We ran rev-vdW-DF2 on I in place of one Mo atom 4.6 Å below the Mo/Si-terminated tetragonal MoSi2(110) surface (remark: this method missed its lab check on pure metals) and found that its substitution energy (I taken from gaseous HI minus ½ H2, Mo returned to solid Mo) is 7.58 eV.
We ran r²SCAN+rVV10 on rescaled rev-vdW-DF2 geometries on Ti substituting for one Ni atom 4.0 Å beneath the (111) surface of ferromagnetic Ni (remark: the same calculation in rev-vdW-DF2 missed its lab check on pure metals) and found that its substitution energy (Ti taken from solid Ti, Ni returned to ferromagnetic solid Ni) is -1.21 eV.